DFT results

heazlewoodite (trinickel disulphide), (11-20) surface plane, Ni termination above 2 Ni and, on the other side, 2 S termination above 2 Ni by r2SCAN -> mean surface excess energy per unit area 1.12 J m-2, isotropic part of the mean tensile surface stress 0.1 N/m
LaFeRhGe2 [I-4m2], (001) surface, ending in Ge over FeRh and, on the other side, ending in La over Ge by r2SCAN -> mean surface excess energy per unit area 1.29 J m-2, isotropic part of the mean tensile surface stress -0.3 N/m